AsMg2O6Sb in Cmcm by DFT-r2SCAN => ρ 4.373 g cm⁻³, average nearest-neighbor distance 1.854 Å, length of lattice vector a 7.890 Å, cell parameter along the b axis 12.33 Å, c-axis lattice parameter 5.330 Å, Sb–neighbour distance averaged over the 4 closest atoms 2.113 Å
alpha-zinc diphosphide in P43212, [001], [100] shear strain component = +3% by DFT-r2SCAN (remark: without LO-TO splitting) => ω_max(Γ) 482 cm^-1